Simulation summary

[ωB97M(2)//PBE0-D3(BJ)] the gas-phase reaction Si(NHiPr)(NMe2)3 → Si(NH2)(NMe2)3 + propene (remark: not checked against measurements): ΔH‡ (298 K), one step = 293.7 kJ mol⁻¹